The (100) surface of Y2Pt4AlSi3 (space group P-4m2) was studied in r2SCAN, where its surface energy equals 1.51 J m⁻².
Within r2SCAN, the (10-14) surface of Ba3MgSb2O9 (space group P63/mmc) (remark: may be polar) is found to have a surface energy of 1.19 J m⁻².